| crystal | space group | method | heat of formation [eV atom⁻¹] |
|---|---|---|---|
| Pb2CuO3 | Ibam | r2SCAN+rVV10 | -1.03 |
| Na2HgSe2 | Ibam | r2SCAN+rVV10 | -0.84 |